First-principles data

Q: What does HSE06 on r2SCAN geometries give for a Zn atom (bonded to 4 O; to 5 O without the defect; 2.37 Å from the defect) at an O vacancy (charge +2; the missing O was bonded to 1 Ga and 3 Zn; nearest metals Zn at 2.3 Å, Zn at 2.4 Å, Zn at 2.5 Å, Ga at 3.1 Å and Zn at 3.4 Å) in Ga-Zn-O in the amorphous phase (Ga:Zn at. ratio 1:5) (remark: such values missed their lab check; a learned potential made the glass; includes a lasting rearrangement of the glass)?
A: The QCC C_Q for Zn-67 is 20.1 MHz.

Q: What does ωB97M-V//ωB97X-D3(BJ) give for the gas-phase dissociation In(NH2)(NHtBu)2⁺ → In(NH2)(NHtBu) + NHtBu⁺ (rearranged) (remark: not checked against measurements)?
A: The E_diss at 0 K is 0.45 eV.

Task: estimate the rev-vdW-DF2 result for the decomposition of adsorbed cyclo[CH2CH2CH2CHCHCH] to adsorbed 1,3-cyclohexadiene and adsorbed H on Rh(100) (chd: 1,3-cyclohexadiene) (remark: not checked against measurements).
Answer: reaction energy E_rxn, non-interacting separate adsorbates -0.39 eV

Task: estimate the r2SCAN on HSE06 geometries result for the (F(O) + C(Al)) complex in α-aluminum oxide [R-3c, #167] (charge +1, spin 1/2, about C1 symmetry, nucleus: O with 1 C at 1.40 Å and 3 Al at 1.98 to 2.19 Å, 1.4 Å from the atom with the most spin).
Answer: e²qQ/h for ¹⁷O -8.99 MHz and atomic spin population (Voronoi partitioning) 0.062 electrons

Task: estimate the LAK on r2SCAN geometries result for an O atom (bonded to 2 In and 1 Ga at 1.86 to 2.15 Å) in amorphous In-Ga-Zn oxide (In:Ga:Zn = 1:3:2) (defect-free, quenched sample 8) (remark: such values missed their lab check; a learned potential made the glass).
Answer: ¹⁷O quadrupole coupling constant (C_Q) 4.38 MHz

Task: estimate the HSE06 on r2SCAN geometries result for Zn2SnO4 (P4122) with 12.5% of the Sn sites occupied by Zr (1.5×10²¹ cm⁻³) (periodic neutral impurities, r2SCAN lattice of the undoped host, spin-orbit coupling neglected) (remark: not checked against measurements).
Answer: impurity scattering potential for electrons (rms matrix element times cell volume) at q = 0.81 Å⁻¹ and 1.69 eV from the conduction band edge 48 eV Å³

Q: What does LAK on r2SCAN geometries give for an In atom (bonded to 6 O; 3.64 Å from the defect) at an O vacancy (charge +2; the missing O was bonded to 3 In; nearest metals In at 1.9 Å, In at 2.2 Å, In at 2.5 Å, In at 3.0 Å and In at 3.2 Å) in In-Zn-O in the amorphous phase (In:Zn at. ratio 2:1) (remark: such values missed their lab check, which had only other elements; a learned potential made the glass)?
A: The ¹¹⁵In quadrupole coupling C_Q (eQV_zz/h) is 135 MHz.

Task: estimate the r2SCAN-D4/SMD//B3LYP-D4 result for H2O attack on the Si-P bond of Si(OH)3-PH2 (P-doped Si cluster model) in aqueous solution, leading to its cleavage (neat H₂O, associative path, 3 added explicit H₂O) (remark: this method missed its lab check).
Answer: G(product complex) − G(separated reactants) at 25 °C -71.3 kJ mol⁻¹

Q: What does r2SCAN-D4/SMD//B3LYP-D4 with no outer waters give for the aqueous conversion of [Fe(H3SiO4)2(H2O)4] (octahedral, quintet, ligand bound by 2 O, protonated at O ×6) to [Fe(H3SiO4)2(H2O)2] (tetrahedral, quintet, ligand bound by 2 O, protonated at O ×6) (balanced by liquid water; ligand, in any protonation state: silicate) (remark: not checked against measurements)?
A: The standard free energy change ΔG° at 25 °C is -3.9 kJ mol⁻¹.

Task: estimate the r2SCAN molecular dynamics result for the recoil ejection of V from the surface of VN(100) surface without adsorbates (PKA: V with 5 V–N bonds to the surface, depth from topmost atom: 0.33 Å, E_PKA = 8.125 eV, direction: outward normal, cell: 0.67 nm², temperature: 0 K, one trajectory).
Answer: upward displacement of the V atom at 9.58 fs 0.52 Å, upward displacement of the V atom at 20.09 fs 1.06 Å, upward displacement of the V atom at 29.65 fs 1.50 Å, upward displacement of the V atom at 43.39 fs 2.03 Å, upward displacement of the V atom at 60.09 fs 2.52 Å and upward displacement of the V atom at 82.55 fs 3.03 Å

Task: estimate the HSE result for the (O(i) + C(i)) complex in 4H-silicon carbide (total magnetic moment 1 μB for q = +1 and 0 μB for q = 0) (remark: such barriers missed their lab check, and real ones can be far lower).
Answer: Marcus hole-capture barrier, q = 0 0.54 eV

Task: estimate the transition-state theory on RPBE//r2SCAN+rVV10 result for the reaction O-Co(C5H5)* + H2S → O-Co(SH)* + CpH (co-reactant's ligand exchange; following O-H* + CoCp2 → O-Co(C5H5)* + CpH; the grafted Co is bonded to one O and one OH of the surface) on α-cristobalite SiO2(101) with single silanols (one OH per surface Si) at 4.9 per nm² (1.63 nm² simulation cell) (remark: r2SCAN+rVV10 missed its lab check on barriers; a higher saddle may lie on the way; a spin crossing wasn't calculated; the products lie above the transition state; the reference surface isn't in its lowest form).
Answer: log10 of the rate constant in s⁻¹ from the adsorbed state at 100 °C 5.2, log10 of the rate constant in s⁻¹ from the adsorbed state at 200 °C 6.8, log10 of the rate constant in s⁻¹ from the adsorbed state at 300 °C 7.8 and log10 of the rate constant in s⁻¹ from the adsorbed state at 400 °C 8.5